DFT results

lime (CaO), (001) facet, 14.2 Å thick film
functional: rigid-ion Morse (force field)
surface energy: 0.81 J/m2
lab value: CaO (Fm-3m): mean surface energy = 1.31 J/m² (heat of solution)

NbMo₅ (Cmmm), (010) facet, 6.7 Å thick film
functional: DFT-PBEsol
remark: doubtful: it includes the strain energy of another functional's geometry
surface energy: 3.20 J/m2

TiIrO₄ (Cmmm), (100) facet, 9.6 Å thick film
functional: SevenNet-0 (machine-learned potential)
surface energy: 0.66 J/m2

VCrMo₂N₄ (P-3m1), (11-20) facet, 7.0 Å thick film
functional: revPBE
remark: doubtful: it includes the strain energy of another functional's geometry
surface energy: 2.25 J/m2

zinc-blende GaP (F-43m), (110) surface, 15.4 Å film
functional: DFT (LDA)
remark: doubtful: it includes the strain energy of another functional's geometry
surface energy: 1.01 J/m2
lab value: surface energy = 1.9 J/m² (zinc-blende, (110) face)

ordered Ga₀.₅Al₀.₅N (R-3m), (11-20) facet, 4.4 Å thick film
functional: DFT-PBE
surface energy: 2.55 J/m2

theta-aluminum(III) oxide (C2/m), (100) facet, 17.4 Å thick film
functional: DFT-PBE
surface energy: 0.62 J/m2
lab value: Al2O3 (phase not stated): mean surface energy = 0.905 J/m² (face)

Zr₂SnSiO₈ (I-4m2), (100) facet, 3.4 Å thick film
functional: SevenNet-0 (machine-learned potential)
surface energy: 0.72 J/m2

ordered Mg₀.₈Zn₀.₂O (I4/mmm), (110) facet, 4.2 Å thick film
functional: rigid-ion Morse (force field)
surface energy: 1.07 J/m2

α-quartz silicon(IV) oxide, (0001) facet, 11.0 Å thick film
functional: CHGNet 0.3.0 (machine-learned potential)
surface energy: 2.15 J/m2
lab value: SiO2 (quartz, P3121): mean surface energy = 0.78 J/m² (powder)

zirconium monosulfide (P4/nmm), (001) facet, 21.4 Å thick film
functional: PET-OMAD-S (machine-learned potential)
surface energy: 0.28 J/m2

rutile hafnium(IV) oxide, (100) facet, 12.1 Å thick film
functional: DFT-PBE
surface energy: 1.25 J/m2

RhCo (R-3m), (11-20) surface, 9.1 Å film
functional: DFT-r2SCAN
remark: doubtful: it includes the strain energy of another functional's geometry
surface energy: 2.29 J/m2

metallic silver (R-3m), (10-11) facet, 4.9 Å thick film
functional: DFT-r2SCAN
surface energy: 0.92 J/m2
lab value: Ag (Fm-3m): mean surface energy = 1.14 J/m²

ThSi2-type barium digermanide, (110) facet, 8.3 Å thick film
functional: PW91
remark: doubtful: it includes the strain energy of another functional's geometry
surface energy: 0.49 J/m2

ordered Hf₀.₅Ti₀.₅C (Pmmn), (010) facet, 4.5 Å thick film
functional: DFT-PBEsol
remark: doubtful: it includes the strain energy of another functional's geometry
surface energy: 2.10 J/m2

wurtzite aluminum monophosphide, (10-10) facet, 13.4 Å thick film
functional: PET-MAD-S 1.6 (machine-learned potential)
surface energy: 0.89 J/m2

LiMg₂Sn (Cm), (010) facet, 10.0 Å thick film
functional: MACE-MPA-0 (machine-learned potential)
surface energy: 0.58 J/m2

wurtzite aluminium antimonide (P6₃mc), (11-20) facet, 6.5 Å thick film
functional: DFT-r2SCAN
remark: doubtful: it includes the strain energy of another functional's geometry
surface energy: 0.62 J/m2

SnGe2SeTe2 (P3m1), (11-20) surface, 6.2 Å film
functional: DFT-PBE
remark: doubtful: it includes the strain energy of another functional's geometry
surface energy: 0.32 J/m2

palladium monoselenide (P6₃/mmc), (10-10) facet, 9.9 Å thick film
functional: DFT (LDA)
remark: doubtful: it includes the strain energy of another functional's geometry
surface energy: 0.74 J/m2

AlB₂P₂As (P3m1), (11-20) facet, 5.2 Å thick film
functional: PET-OMAD-S (machine-learned potential)
surface energy: 1.12 J/m2

elemental tantalum (Im-3m), (110) facet, 4.7 Å thick film
functional: DFT-r2SCAN
remark: doubtful: it includes the strain energy of another functional's geometry
surface energy: 2.58 J/m2
lab value: Ta (bcc, Im-3m): mean surface energy = 2.8 J/m²

CdZnSSe (P3m1), (11-20) facet, 6.2 Å thick film
functional: DFT-PBE
surface energy: 0.30 J/m2

Cu (Fm-3m), (110) surface, 5.1 Å film
functional: PET-MAD-S 1.6 (machine-learned potential)
surface energy: 1.86 J/m2
lab value: Cu (Fm-3m): mean surface energy = 1.78 J/m²

hcp elemental rhodium (P6₃/mmc), (0001) facet, 4.4 Å thick film
functional: DFT (LDA)
remark: doubtful: it includes the strain energy of another functional's geometry
surface energy: 2.57 J/m2

β-trisilicon tetranitride, (0001) facet, 7.3 Å thick film
functional: PBEsol+D3
remark: doubtful: it includes the strain energy of another functional's geometry
surface energy: 3.20 J/m2
lab value: Si3N4 (phase not stated): mean surface energy = 1.8 J/m² (clean powder surface)

TiPdGe (P-62m), (10-10) facet, 9.5 Å thick film
functional: SevenNet-0 (machine-learned potential)
surface energy: 1.39 J/m2

CrMo₃C₂N₂ (P-6m2), (11-20) facet, 5.6 Å thick film
functional: PET-OMAD-S (machine-learned potential)
surface energy: 2.72 J/m2

Cd2ZnSSe2 (I-4m2), (100) surface, 4.2 Å film
functional: DFT (LDA)
remark: doubtful: it includes the strain energy of another functional's geometry
surface energy: 0.41 J/m2

CsKMnH₆ (F-43m), (110) facet, 9.0 Å thick film
functional: DFT-PBE
remark: doubtful: it includes the strain energy of another functional's geometry
surface energy: 0.16 J/m2

AgNiIn (I4mm), (100) facet, 6.3 Å thick film
functional: RPBE
surface energy: 0.73 J/m2